Relaxed structures from a DFT study of the reaction O-H* + Ti(NMe2)4 → O-Ti(NMe2)3* + HNMe2 (first ligand exchange) on 4H-SiC(0001), with one OH on each top Si atom

They can include metastable forms and reference structures, such as a clean host or a free molecule. Learned potentials proposed many of the starting structures, and made any amorphous part.

A slab (C56H48N4O12Si48Ti), relaxed in r2SCAN+rVV10 with the first 36 atoms held:
169
Lattice="10.6518 0 0 -5.3259 9.2248 0 0 0 30" pbc="T T F"
H 0 0 6
H 5.326 0 6
H 2.663 1.538 6
H 7.989 1.538 6
H 0 3.075 6
H 5.326 3.075 6
H -2.663 4.613 6
H 2.663 4.613 6
H 0 6.15 6
H 5.326 6.15 6
H -2.663 7.688 6
H 2.663 7.688 6
C 0 0 7.098
C 5.326 0 7.098
C 2.663 1.537 7.098
C 7.989 1.537 7.098
C 0 3.075 7.098
C 5.326 3.075 7.098
C -2.663 4.612 7.098
C 2.663 4.612 7.098
C 0 6.15 7.098
C 5.326 6.15 7.098
C -2.663 7.687 7.098
C 2.663 7.687 7.098
Si 3.551 0 7.729
Si 8.877 0 7.729
Si 0.888 1.537 7.729
Si 6.214 1.537 7.729
Si -1.775 3.075 7.729
Si 3.551 3.075 7.729
Si 0.888 4.612 7.729
Si 6.213 4.612 7.729
Si -1.775 6.15 7.729
Si 3.551 6.15 7.729
Si -4.438 7.687 7.729
Si 0.888 7.687 7.729
C 3.551 0.001 9.617
C 8.877 0.001 9.616
C 0.888 1.536 9.616
C 6.213 1.536 9.617
C -1.775 3.076 9.616
C 3.551 3.076 9.617
C 0.888 4.612 9.617
C 6.214 4.611 9.616
C -1.775 6.151 9.617
C 3.551 6.151 9.616
C -4.438 7.686 9.617
C 0.888 7.686 9.616
Si 2.664 1.539 10.246
Si 7.989 1.539 10.246
Si 0 3.073 10.245
Si 5.326 3.073 10.247
Si -2.663 4.614 10.245
Si 2.663 4.614 10.246
Si 0 6.149 10.246
Si 5.326 6.148 10.245
Si -2.662 7.689 10.247
Si 2.663 7.689 10.245
Si -5.325 9.223 10.245
Si 0 9.223 10.247
C 2.664 1.542 12.13
C 7.989 1.542 12.128
C 0 3.07 12.127
C 5.326 3.07 12.13
C -2.663 4.616 12.127
C 2.664 4.617 12.129
C 0 6.146 12.13
C 5.326 6.144 12.128
C -2.662 7.692 12.131
C 2.663 7.692 12.127
C 0 9.22 12.13
C 5.327 9.22 12.128
Si 1.776 0.007 12.764
Si 7.101 0.006 12.764
Si 4.44 1.53 12.766
Si 9.764 1.531 12.762
Si 1.775 3.082 12.763
Si 7.102 3.081 12.764
Si -0.888 4.605 12.762
Si 4.439 4.605 12.766
Si -3.55 6.155 12.763
Si 1.776 6.157 12.762
Si -0.887 7.682 12.769
Si 4.439 7.68 12.761
C 1.781 0.018 14.656
C 7.106 0.017 14.655
C 4.445 1.518 14.658
C 9.77 1.521 14.653
C 1.78 3.094 14.653
C 7.107 3.091 14.655
C -0.883 4.594 14.652
C 4.444 4.594 14.659
C -3.546 6.165 14.653
C 1.782 6.169 14.653
C -0.882 7.672 14.666
C 4.445 7.67 14.651
Si 2.676 1.56 15.262
Si 8.002 1.556 15.264
Si 0.012 3.055 15.262
Si 5.338 3.052 15.27
Si -2.651 4.631 15.263
Si 2.675 4.633 15.263
Si 0.013 6.128 15.26
Si 5.339 6.131 15.263
Si -2.654 7.706 15.267
Si 2.677 7.709 15.261
Si -5.314 9.206 15.261
Si 0.013 9.206 15.277
O 8.116 1.63 16.914
O 2.784 1.65 16.907
O 0.108 2.979 16.912
O 5.468 2.981 16.913
O -2.544 4.709 16.914
O 2.769 4.717 16.911
O 0.118 6.029 16.908
O 5.441 6.068 16.914
O -2.575 7.768 16.913
O 2.783 7.79 16.911
O -5.225 9.128 16.91
O 0.173 9.157 16.919
H 2 2.049 17.317
H 7.31 1.981 17.326
H -0.689 2.595 17.314
H 1.967 5.089 17.313
H 7.314 5.087 17.324
H -0.672 5.63 17.306
H 4.634 5.716 17.323
H -3.399 8.081 17.318
H 2 8.201 17.314
H 4.621 8.761 17.309
H 4.727 2.569 17.387
H -0.585 8.876 17.457
H 2.18 0.4 18.881
H 0.843 7.275 18.892
H 4.389 4.223 19.036
H -1.536 6.574 19.048
H 6.582 3.117 19.132
H 0.874 1.473 19.398
C 1.489 0.611 19.705
H 1.347 8.786 19.665
H 3 3.463 19.833
C 0.711 7.905 19.782
H -4.513 8.971 19.798
C 4.073 3.648 19.918
N 4.8 2.4 20.02
C 6.232 2.622 20.048
C -1.539 7.118 20.002
N -0.678 8.284 19.954
H 6.775 1.677 20.15
H -2.571 7.407 20.211
H 1.083 7.332 20.646
Ti 4.106 0.747 20.731
H 4.242 4.29 20.8
H -1.221 6.412 20.786
N 2.219 0.866 20.925
H 6.524 3.262 20.896
H 0.745 2.027 21.886
C 1.366 1.134 22.055
H 0.679 0.296 22.25
N 4.789 0.714 22.514
H 4.918 2.798 22.714
H -0.568 7.846 22.663
H 1.968 1.298 22.948
C 5.118 1.89 23.286
C -0.305 8.722 23.26
H 6.179 1.897 23.582
H 0.749 8.626 23.561
H 4.526 1.937 24.213
H -0.907 8.697 24.181

A slab (C56H48N4O12Si48Ti), relaxed in r2SCAN+rVV10 with the first 36 atoms held:
169
Lattice="10.6518 0 0 -5.3259 9.2248 0 0 0 30" pbc="T T F"
H 0 0 6
H 5.326 0 6
H 2.663 1.538 6
H 7.989 1.538 6
H 0 3.075 6
H 5.326 3.075 6
H -2.663 4.613 6
H 2.663 4.613 6
H 0 6.15 6
H 5.326 6.15 6
H -2.663 7.688 6
H 2.663 7.688 6
C 0 0 7.098
C 5.326 0 7.098
C 2.663 1.537 7.098
C 7.989 1.537 7.098
C 0 3.075 7.098
C 5.326 3.075 7.098
C -2.663 4.612 7.098
C 2.663 4.612 7.098
C 0 6.15 7.098
C 5.326 6.15 7.098
C -2.663 7.687 7.098
C 2.663 7.687 7.098
Si 3.551 0 7.729
Si 8.877 0 7.729
Si 0.888 1.537 7.729
Si 6.214 1.537 7.729
Si -1.775 3.075 7.729
Si 3.551 3.075 7.729
Si 0.888 4.612 7.729
Si 6.213 4.612 7.729
Si -1.775 6.15 7.729
Si 3.551 6.15 7.729
Si -4.438 7.687 7.729
Si 0.888 7.687 7.729
C 3.551 0.001 9.616
C 8.877 0.001 9.616
C 0.888 1.536 9.616
C 6.214 1.537 9.617
C -1.776 3.076 9.617
C 3.551 3.076 9.616
C 0.888 4.611 9.617
C 6.214 4.612 9.617
C -1.775 6.151 9.616
C 3.551 6.151 9.617
C -4.438 7.686 9.617
C 0.888 7.686 9.616
Si 2.663 1.539 10.245
Si 7.989 1.539 10.246
Si 0 3.073 10.245
Si 5.326 3.074 10.246
Si -2.663 4.615 10.246
Si 2.663 4.614 10.246
Si 0 6.148 10.245
Si 5.326 6.148 10.247
Si -2.663 7.689 10.246
Si 2.663 7.689 10.246
Si -5.326 9.223 10.246
Si 0 9.223 10.245
C 2.664 1.542 12.127
C 7.989 1.542 12.129
C 0 3.07 12.128
C 5.326 3.071 12.129
C -2.663 4.618 12.129
C 2.664 4.617 12.13
C 0 6.145 12.128
C 5.326 6.146 12.131
C -2.663 7.692 12.129
C 2.664 7.692 12.129
C 0.001 9.22 12.128
C 5.326 9.22 12.129
Si 1.776 0.007 12.762
Si 7.101 0.006 12.764
Si 4.439 1.531 12.763
Si 9.765 1.531 12.765
Si 1.775 3.081 12.761
Si 7.102 3.082 12.762
Si -0.887 4.606 12.763
Si 4.439 4.607 12.767
Si -3.551 6.157 12.766
Si 1.775 6.157 12.763
Si -0.887 7.681 12.763
Si 4.438 7.681 12.765
C 1.782 0.019 14.652
C 7.107 0.017 14.657
C 4.445 1.521 14.654
C 9.77 1.519 14.658
C 1.78 3.091 14.651
C 7.107 3.093 14.65
C -0.882 4.596 14.655
C 4.444 4.596 14.662
C -3.546 6.167 14.66
C 1.779 6.168 14.654
C -0.882 7.67 14.654
C 4.443 7.67 14.657
Si 2.677 1.559 15.262
Si 8 1.558 15.261
Si 0.013 3.055 15.264
Si 5.34 3.055 15.263
Si -2.65 4.631 15.262
Si 2.671 4.631 15.26
Si 0.011 6.131 15.264
Si 5.336 6.132 15.273
Si -2.65 7.711 15.263
Si 2.675 7.707 15.267
Si -5.313 9.203 15.265
Si 0.012 9.205 15.265
O 2.786 1.644 16.91
O 8.094 1.643 16.909
O 0.119 2.983 16.914
O 5.462 2.969 16.91
O -2.545 4.702 16.911
O 2.748 4.7 16.907
O 0.11 6.056 16.915
O 5.461 6.079 16.92
O -2.541 7.805 16.91
O 2.786 7.774 16.915
O -5.183 9.125 16.909
O 0.11 9.127 16.914
H 2.001 2.042 17.319
H 7.291 2.012 17.31
H -0.682 2.628 17.33
H 4.668 2.602 17.329
H 7.3 5.043 17.328
H 1.937 5.056 17.306
H -0.687 5.683 17.324
H 1.993 8.137 17.338
H -3.33 8.203 17.315
H -0.691 8.756 17.318
H 4.654 5.839 17.401
H 4.724 8.704 17.365
H 9.211 0.839 18.964
H 1.008 0.998 19.034
H 3.915 4.094 18.958
H 6.836 6.521 19.003
H 2.135 5.953 19.264
H -2.212 6.934 19.62
H -2.769 5.248 19.655
H 5.467 4.315 19.785
C -3.09 6.293 19.795
C 4.386 4.426 19.893
C 9.254 0.4 19.97
C 0.987 0.556 20.039
H 3.068 8.958 20.072
H 1.916 0.004 20.192
N 4.039 5.797 20.204
N 5.167 8.913 20.2
C 2.606 5.995 20.258
H 9.123 1.224 20.691
H 4.052 3.736 20.686
H 2.363 6.97 20.691
H 0.966 1.389 20.761
H 2.122 5.232 20.887
Ti 5.193 7.147 20.966
N -3.678 6.509 21.098
H -1.881 6.861 22.143
H -2.44 5.182 22.175
C -2.781 6.229 22.189
N 4.58 7.405 22.756
H 10.277 0.238 22.874
H 4.075 5.379 22.966
H -3.282 6.414 23.139
C 4.049 6.309 23.538
C 4.553 8.652 23.486
H 3.007 6.494 23.842
H 3.529 8.92 23.789
H 5.153 8.592 24.406
H 4.632 6.156 24.459

A slab (C56H48N4O12Si48Ti), relaxed in r2SCAN+rVV10 with the first 36 atoms held:
169
Lattice="10.6518 0 0 -5.3259 9.2248 0 0 0 30" pbc="T T F"
H 0 0 6
H 5.326 0 6
H 2.663 1.538 6
H 7.989 1.538 6
H 0 3.075 6
H 5.326 3.075 6
H -2.663 4.613 6
H 2.663 4.613 6
H 0 6.15 6
H 5.326 6.15 6
H -2.663 7.688 6
H 2.663 7.688 6
C 0 0 7.098
C 5.326 0 7.098
C 2.663 1.537 7.098
C 7.989 1.537 7.098
C 0 3.075 7.098
C 5.326 3.075 7.098
C -2.663 4.612 7.098
C 2.663 4.612 7.098
C 0 6.15 7.098
C 5.326 6.15 7.098
C -2.663 7.687 7.098
C 2.663 7.687 7.098
Si 3.551 0 7.729
Si 8.877 0 7.729
Si 0.888 1.537 7.729
Si 6.214 1.537 7.729
Si -1.775 3.075 7.729
Si 3.551 3.075 7.729
Si 0.888 4.612 7.729
Si 6.213 4.612 7.729
Si -1.775 6.15 7.729
Si 3.551 6.15 7.729
Si -4.438 7.687 7.729
Si 0.888 7.687 7.729
C 3.55 0.001 9.616
C 8.876 0.001 9.616
C 0.887 1.536 9.617
C 6.214 1.537 9.616
C -1.775 3.076 9.616
C 3.551 3.076 9.616
C 0.888 4.611 9.616
C 6.213 4.612 9.617
C -1.775 6.151 9.616
C 3.55 6.151 9.617
C -4.439 7.686 9.617
C 0.888 7.686 9.616
Si 2.663 1.54 10.246
Si 7.989 1.539 10.245
Si 0 3.074 10.246
Si 5.326 3.074 10.246
Si -2.663 4.614 10.246
Si 2.663 4.613 10.247
Si 0 6.148 10.245
Si 5.325 6.149 10.247
Si -2.663 7.689 10.244
Si 2.664 7.689 10.247
Si 0 9.224 10.244
Si 5.325 9.223 10.246
C 2.663 1.543 12.129
C 7.989 1.542 12.128
C 0 3.072 12.129
C 5.326 3.072 12.129
C -2.663 4.617 12.129
C 2.663 4.616 12.13
C 0.001 6.146 12.127
C 5.325 6.147 12.132
C -2.662 7.691 12.126
C 2.664 7.692 12.13
C 0 9.221 12.126
C 5.326 9.221 12.13
Si 1.776 0.005 12.76
Si 7.101 0.006 12.762
Si 4.439 1.532 12.761
Si 9.765 1.533 12.763
Si 1.774 3.081 12.767
Si 7.101 3.081 12.764
Si -0.888 4.607 12.763
Si 4.438 4.607 12.766
Si -3.551 6.157 12.763
Si 1.776 6.155 12.763
Si -0.887 7.682 12.761
Si 4.438 7.683 12.77
C 1.782 0.014 14.648
C 7.105 0.016 14.651
C 4.445 1.523 14.651
C 9.769 1.526 14.654
C 1.778 3.09 14.663
C 7.107 3.091 14.657
C -0.884 4.599 14.654
C 4.444 4.598 14.658
C -3.546 6.168 14.654
C 1.781 6.164 14.652
C -0.881 7.672 14.652
C 4.444 7.677 14.669
Si 2.677 1.552 15.258
Si 8.002 1.553 15.259
Si 0.006 3.061 15.272
Si 5.338 3.056 15.266
Si -2.653 4.633 15.258
Si 2.675 4.632 15.268
Si 0.014 6.133 15.261
Si 5.338 6.134 15.269
Si -2.649 7.707 15.261
Si 2.671 7.706 15.269
Si -5.31 9.217 15.265
Si 0.012 9.207 15.261
O 2.803 1.609 16.906
O 8.123 1.605 16.906
O 0.104 3.019 16.92
O 5.433 2.976 16.915
O -2.561 4.716 16.907
O 2.779 4.712 16.918
O 0.118 6.066 16.911
O 5.453 6.051 16.918
O -2.54 7.782 16.91
O 2.734 7.768 16.915
O 0.112 9.133 16.911
O -5.125 9.203 16.903
H 1.986 1.89 17.343
H 7.32 1.923 17.346
H 4.63 2.608 17.317
H 1.983 5.092 17.323
H 7.295 5.107 17.302
H -0.678 5.701 17.326
H 4.65 5.699 17.334
H 1.921 8.124 17.306
H -3.323 8.177 17.325
H -0.691 8.766 17.314
H -0.703 2.741 17.385
H 4.738 9.154 17.46
H 1.308 3.056 18.981
H 7.343 3.269 18.963
H 6.137 7.712 19.001
H -1.573 4.961 19.204
H 3.693 7.835 19.224
H 2.935 2.536 19.471
H 7.54 1.694 19.748
H -3.517 9.034 19.658
C 2.026 3.057 19.809
C 7.72 2.766 19.865
C -4.38 8.393 19.854
H 2.305 4.109 19.987
N -1.527 3.039 20.078
C -1.271 4.464 20.137
N 5.084 9.189 20.082
C 3.9 8.355 20.17
H -0.212 4.664 20.308
H 3.019 8.953 20.422
H 7.107 3.12 20.71
H -4.141 7.761 20.726
Ti -0.304 1.744 20.823
N 1.457 2.448 20.991
H -1.839 4.944 20.951
H 4.009 7.587 20.952
H 3.29 1.998 21.935
C 2.339 2.516 22.13
H 2.587 3.558 22.384
N 9.738 1.464 22.612
H -1.88 3.317 22.785
H 5.277 8.785 22.78
H 1.87 2.056 23
C 10.02 0.268 23.372
C 8.974 2.423 23.377
H 8.01 2.004 23.705
H 3.77 8.989 23.695
H -0.057 0.5 24.283
H -1.137 2.733 24.284

A slab (C56H48N4O12Si48Ti), relaxed in r2SCAN+rVV10 with the first 36 atoms held:
169
Lattice="10.6518 0 0 -5.3259 9.2248 0 0 0 30" pbc="T T F"
H 0 0 6
H 5.326 0 6
H 2.663 1.538 6
H 7.989 1.538 6
H 0 3.075 6
H 5.326 3.075 6
H -2.663 4.613 6
H 2.663 4.613 6
H 0 6.15 6
H 5.326 6.15 6
H -2.663 7.688 6
H 2.663 7.688 6
C 0 0 7.098
C 5.326 0 7.098
C 2.663 1.537 7.098
C 7.989 1.537 7.098
C 0 3.075 7.098
C 5.326 3.075 7.098
C -2.663 4.612 7.098
C 2.663 4.612 7.098
C 0 6.15 7.098
C 5.326 6.15 7.098
C -2.663 7.687 7.098
C 2.663 7.687 7.098
Si 3.551 0 7.729
Si 8.876 0 7.729
Si 0.888 1.537 7.729
Si 6.214 1.537 7.729
Si -1.775 3.075 7.729
Si 3.551 3.075 7.729
Si 0.888 4.612 7.729
Si 6.214 4.612 7.729
Si -1.775 6.15 7.729
Si 3.551 6.15 7.729
Si -4.438 7.687 7.729
Si 0.888 7.687 7.729
C 3.551 0.001 9.617
C 8.877 0.001 9.617
C 0.888 1.536 9.617
C 6.214 1.536 9.617
C -1.775 3.076 9.617
C 3.551 3.076 9.617
C 0.888 4.612 9.617
C 6.214 4.611 9.617
C -1.775 6.151 9.617
C 3.551 6.151 9.617
C -4.438 7.686 9.617
C 0.888 7.686 9.617
Si 2.663 1.539 10.246
Si 7.989 1.539 10.246
Si 0 3.073 10.245
Si 5.326 3.073 10.246
Si -2.663 4.614 10.246
Si 2.663 4.614 10.246
Si 0 6.149 10.247
Si 5.326 6.148 10.246
Si -2.662 7.689 10.247
Si 2.663 7.689 10.246
Si -5.326 9.223 10.246
Si 0 9.223 10.247
C 2.664 1.542 12.13
C 7.989 1.542 12.129
C 0 3.07 12.128
C 5.326 3.07 12.13
C -2.663 4.617 12.128
C 2.663 4.617 12.129
C -0.001 6.146 12.131
C 5.326 6.144 12.129
C -2.662 7.692 12.131
C 2.663 7.692 12.128
C 0 9.22 12.13
C 5.326 9.22 12.129
Si 1.775 0.007 12.765
Si 7.101 0.007 12.765
Si 4.439 1.53 12.765
Si 9.764 1.531 12.763
Si 1.775 3.082 12.763
Si 7.102 3.081 12.765
Si -0.888 4.605 12.763
Si 4.439 4.605 12.765
Si -3.551 6.155 12.764
Si 1.776 6.157 12.762
Si -0.888 7.682 12.769
Si 4.439 7.681 12.762
C 1.781 0.018 14.656
C 7.106 0.017 14.655
C 4.444 1.519 14.657
C 9.77 1.521 14.655
C 1.78 3.094 14.653
C 7.106 3.091 14.655
C -0.883 4.594 14.654
C 4.444 4.594 14.658
C -3.546 6.165 14.654
C 1.781 6.169 14.653
C -0.883 7.672 14.665
C 4.444 7.67 14.652
Si 2.676 1.56 15.261
Si 8.001 1.557 15.265
Si 0.012 3.055 15.264
Si 5.337 3.052 15.269
Si -2.652 4.631 15.264
Si 2.674 4.634 15.262
Si 0.012 6.129 15.261
Si 5.338 6.13 15.262
Si -2.654 7.706 15.268
Si 2.676 7.709 15.262
Si -5.314 9.205 15.263
Si 0.012 9.206 15.275
O 8.112 1.63 16.915
O 2.783 1.651 16.906
O 0.114 2.979 16.915
O 5.465 2.978 16.912
O -2.546 4.708 16.915
O 2.767 4.718 16.909
O 0.118 6.032 16.909
O 5.44 6.06 16.913
O -2.572 7.772 16.915
O 2.783 7.791 16.912
O -5.224 9.127 16.912
O 0.164 9.158 16.918
H 7.307 1.986 17.326
H 2.001 2.056 17.315
H -0.68 2.595 17.319
H 1.966 5.092 17.312
H 7.311 5.086 17.325
H -0.675 5.641 17.31
H 4.633 5.711 17.323
H -3.392 8.092 17.323
H 2.002 8.201 17.317
H 4.625 8.755 17.311
H 4.723 2.561 17.379
H -0.603 8.878 17.442
H 2.191 0.454 18.912
H 0.817 7.315 18.89
H 4.327 4.188 18.996
H -1.549 6.586 19.078
H 6.536 3.127 19.162
H 0.879 1.508 19.452
C 1.488 0.634 19.734
H 1.323 8.813 19.69
H 2.929 3.408 19.752
C 0.697 7.923 19.797
H -4.515 8.992 19.784
C 3.992 3.624 19.877
N 4.75 2.4 20.037
C -1.543 7.112 20.042
N -0.69 8.284 20.007
C 6.175 2.661 20.09
H 6.738 1.735 20.244
H -2.574 7.39 20.272
H 1.092 7.331 20.639
H 4.105 4.29 20.749
Ti 4.085 0.746 20.776
H -1.21 6.394 20.809
H 6.432 3.342 20.916
N 2.198 0.838 20.975
H 0.692 1.921 21.977
C 1.33 1.033 22.107
H 0.658 0.174 22.252
N 4.774 0.727 22.557
H 4.787 2.817 22.744
H -0.448 7.864 22.713
H 1.919 1.164 23.014
C 5.035 1.925 23.323
C -0.246 8.755 23.308
H 6.092 1.994 23.622
H 0.811 8.73 23.614
H 4.438 1.946 24.247
H -0.848 8.695 24.226

A slab (C54H41N3O12Si48Ti), relaxed in r2SCAN+rVV10 with the first 36 atoms held:
159
Lattice="10.6518 0 0 -5.3259 9.2248 0 0 0 30" pbc="T T F"
H 0 0 6
H 5.326 0 6
H 2.663 1.538 6
H 7.989 1.538 6
H 0 3.075 6
H 5.326 3.075 6
H -2.663 4.613 6
H 2.663 4.613 6
H 0 6.15 6
H 5.326 6.15 6
H -2.663 7.688 6
H 2.663 7.688 6
C 0 0 7.098
C 5.326 0 7.098
C 2.663 1.537 7.098
C 7.989 1.537 7.098
C 0 3.075 7.098
C 5.326 3.075 7.098
C -2.663 4.612 7.098
C 2.663 4.612 7.098
C 0 6.15 7.098
C 5.326 6.15 7.098
C -2.663 7.687 7.098
C 2.663 7.687 7.098
Si 3.551 0 7.729
Si 8.877 0 7.729
Si 0.888 1.537 7.729
Si 6.214 1.537 7.729
Si -1.775 3.075 7.729
Si 3.551 3.075 7.729
Si 0.888 4.612 7.729
Si 6.213 4.612 7.729
Si -1.775 6.15 7.729
Si 3.551 6.15 7.729
Si -4.438 7.687 7.729
Si 0.888 7.687 7.729
C 3.55 -0.001 9.616
C 8.879 -0.001 9.619
C 0.886 1.535 9.617
C 6.214 1.538 9.614
C -1.774 3.075 9.616
C 3.549 3.073 9.616
C 0.887 4.613 9.615
C 6.212 4.616 9.615
C 3.551 6.149 9.618
C -1.777 6.152 9.617
C -4.439 7.688 9.619
C 0.892 7.686 9.615
Si 2.66 1.534 10.249
Si 7.988 1.537 10.242
Si 0.003 3.074 10.244
Si 5.326 3.078 10.24
Si -2.664 4.613 10.242
Si 2.662 4.61 10.246
Si -0.001 6.152 10.241
Si 2.668 7.686 10.249
Si 0.002 9.223 10.24
Si 5.324 6.153 10.251
Si -2.665 7.691 10.251
Si -5.324 9.222 10.255
C 2.66 1.532 12.131
C 7.987 1.536 12.125
C 0.007 3.074 12.127
C 5.325 3.08 12.116
C 2.661 4.61 12.127
C 7.988 4.611 12.123
C -0.003 6.153 12.121
C 5.324 6.155 12.138
C -2.668 7.692 12.137
C 2.67 7.685 12.137
C -5.324 9.223 12.146
C 0.002 9.221 12.117
Si 4.44 1.537 12.745
Si -0.887 4.613 12.747
Si 1.775 0.005 12.803
Si -0.887 1.54 12.753
Si 1.786 3.068 12.776
Si 7.096 3.074 12.753
Si 4.435 4.614 12.761
Si -3.55 6.149 12.763
Si 1.772 6.147 12.756
Si -0.892 7.691 12.76
Si 4.442 7.691 12.796
Si 1.773 9.221 12.755
C -0.89 1.549 14.64
C 4.454 1.538 14.601
C -0.886 4.614 14.633
C 4.43 4.611 14.649
C 1.766 6.149 14.637
C 7.102 6.14 14.648
C 1.774 0.004 14.712
C 1.788 3.064 14.677
C 7.098 3.07 14.651
C -0.891 7.696 14.654
C 4.442 7.693 14.721
C 1.779 9.221 14.652
Si 5.325 0.02 15.241
Si 7.995 1.534 15.217
Si 0.009 3.078 15.209
Si 5.316 3.064 15.244
Si -0.004 6.155 15.245
Si -0.003 0.034 15.337
Si 2.652 4.615 15.271
Si 7.99 4.605 15.254
Si 5.329 6.133 15.273
Si -2.664 7.676 15.276
Si 2.648 7.68 15.271
Si 2.718 1.534 15.36
O 5.384 0.066 16.898
O -0.117 0.247 16.949
O 8.076 1.54 16.911
O 2.993 1.563 16.931
O 5.31 3.049 16.903
O -0.075 3.073 16.898
O 7.945 4.644 16.9
O 2.575 4.664 16.92
O -0.002 6.116 16.907
O 5.371 6.11 16.929
O -2.572 7.539 16.928
O 2.58 7.626 16.922
H 4.532 0.432 17.23
H 4.451 2.64 17.185
H 7.192 1.591 17.315
H 0.136 3.953 17.258
H 5.456 5.21 17.284
H 2.624 5.575 17.255
H -0.826 6.495 17.26
H -3.308 7.021 17.29
H 1.724 7.894 17.286
H 8.315 3.882 17.377
H 1.827 1.646 18.048
Ti -0.784 1.431 18.274
H 4.49 7.687 18.413
N 1.277 1.602 18.953
H -3.841 8.741 18.965
H 6.916 3.423 19.09
H 1.609 3.67 19.13
N -1.67 2.941 19.218
H -0.275 4.535 19.157
H -1.959 5.04 19.281
C 4.219 7.938 19.431
H 7.266 1.729 19.486
N 9.416 0.151 19.612
C 1.759 0.365 19.586
C 7.598 2.759 19.64
C -1.237 4.273 19.594
H 2.851 0.394 19.669
C 1.707 2.769 19.732
H 3.268 7.441 19.667
H 2.765 2.67 19.999
H 4.975 7.534 20.121
H 1.324 0.251 20.58
H 1.119 2.864 20.647
H 7.475 2.981 20.71
H -1.131 4.356 20.688
C 9.126 0.438 21.004
H 9.159 1.506 21.201
H 8.138 0.049 21.29
H 4.534 9.165 21.653

A slab (C54H41N3O12Si48Ti), relaxed in r2SCAN+rVV10 with the first 36 atoms held:
159
Lattice="10.6518 0 0 -5.3259 9.2248 0 0 0 30" pbc="T T F"
H 0 0 6
H 5.326 0 6
H 2.663 1.538 6
H 7.989 1.538 6
H 0 3.075 6
H 5.326 3.075 6
H -2.663 4.613 6
H 2.663 4.613 6
H 0 6.15 6
H 5.326 6.15 6
H -2.663 7.688 6
H 2.663 7.688 6
C 0 0 7.098
C 5.326 0 7.098
C 2.663 1.537 7.098
C 7.989 1.537 7.098
C 0 3.075 7.098
C 5.326 3.075 7.098
C -2.663 4.612 7.098
C 2.663 4.612 7.098
C 0 6.15 7.098
C 5.326 6.15 7.098
C -2.663 7.687 7.098
C 2.663 7.687 7.098
Si 3.551 0 7.729
Si 8.877 0 7.729
Si 0.888 1.537 7.729
Si 6.214 1.537 7.729
Si -1.775 3.075 7.729
Si 3.551 3.075 7.729
Si 0.888 4.612 7.729
Si 6.213 4.612 7.729
Si -1.775 6.15 7.729
Si 3.551 6.15 7.729
Si -4.438 7.687 7.729
Si 0.888 7.687 7.729
C 3.55 0.001 9.616
C 8.876 -0.001 9.618
C 0.886 1.535 9.618
C 6.214 1.538 9.613
C -1.773 3.076 9.619
C 3.55 3.074 9.616
C 0.888 4.612 9.615
C 6.213 4.616 9.616
C 3.55 6.148 9.62
C -1.776 6.152 9.616
C 0.891 7.685 9.615
C 6.212 7.688 9.617
Si 2.659 1.538 10.248
Si 7.988 1.539 10.242
Si 0.005 3.075 10.248
Si 5.327 3.077 10.24
Si -2.664 4.614 10.245
Si 2.661 4.609 10.249
Si 0 6.149 10.242
Si -2.665 7.691 10.246
Si 2.666 7.686 10.249
Si 0.002 9.223 10.238
Si 5.324 6.153 10.25
Si 5.325 9.222 10.251
C 2.659 1.537 12.131
C 7.988 1.54 12.124
C 0.009 3.075 12.135
C 5.327 3.077 12.117
C -2.665 4.615 12.13
C 2.66 4.607 12.135
C -0.002 6.148 12.122
C 5.324 6.154 12.138
C -2.666 7.694 12.128
C 2.668 7.685 12.138
C 0.004 9.221 12.114
C 5.323 9.222 12.138
Si 4.439 1.535 12.743
Si 1.771 0.007 12.783
Si 7.102 0 12.753
Si -0.887 1.539 12.754
Si 1.785 3.068 12.792
Si 7.097 3.076 12.757
Si -0.888 4.61 12.756
Si 4.437 4.61 12.759
Si 1.772 6.147 12.76
Si -3.55 6.158 12.761
Si -0.889 7.688 12.75
Si 4.441 7.689 12.794
C 7.11 0.007 14.646
C -0.889 1.548 14.634
C 4.452 1.532 14.602
C -0.889 4.611 14.649
C 4.436 4.604 14.643
C -3.548 6.162 14.65
C 1.765 6.151 14.647
C -0.889 7.692 14.636
C 1.764 0.01 14.673
C 1.79 3.065 14.716
C 7.1 3.08 14.66
C 4.44 7.688 14.717
Si 5.333 0.011 15.231
Si 8.002 1.544 15.231
Si -0.002 3.074 15.244
Si 5.319 3.055 15.242
Si -0.009 6.159 15.246
Si -0.004 0.034 15.326
Si 2.714 1.509 15.348
Si -2.665 4.627 15.252
Si 2.668 4.629 15.274
Si 5.337 6.129 15.271
Si -2.668 7.703 15.258
Si 2.648 7.692 15.271
O 5.404 0.022 16.887
O -0.095 0.255 16.935
O 2.967 1.383 16.931
O 8.078 1.558 16.923
O 5.33 2.98 16.9
O -0.114 3.079 16.93
O -2.642 4.676 16.898
O 2.74 4.762 16.931
O 5.445 5.977 16.918
O 0 6.115 16.907
O -2.631 7.703 16.916
O 2.566 7.669 16.92
H 4.584 0.438 17.23
H 4.501 2.551 17.208
H 7.231 5.143 17.25
H 2.349 5.592 17.247
H -2.66 8.627 17.232
H 7.289 1.98 17.307
H -0.413 3.943 17.259
H 4.728 5.433 17.279
H -0.774 6.556 17.293
H 1.8 8.14 17.281
H 1.778 1.588 18.074
Ti 9.841 1.394 18.297
H 4.647 7.656 18.338
N 1.256 1.596 18.983
H 6.977 3.325 19.034
H 1.586 3.665 19.019
H -3.87 8.731 19.131
H -0.28 4.462 19.219
H -1.981 4.924 19.244
N -1.635 2.842 19.322
C 4.296 7.842 19.345
H 7.285 1.634 19.492
H 3.357 7.29 19.495
N 9.417 0.038 19.578
C 7.609 2.666 19.648
C -1.253 4.202 19.633
C 1.739 0.398 19.686
C 1.71 2.807 19.676
H 2.831 0.432 19.775
H 2.777 2.724 19.914
H 5.026 7.441 20.064
H 1.15 2.954 20.6
H 1.304 0.346 20.685
H 7.41 2.915 20.701
H -1.193 4.35 20.723
C 9.052 0.245 20.967
H 9.035 1.302 21.216
H 2.742 9.031 21.187
H 4.448 8.968 21.627
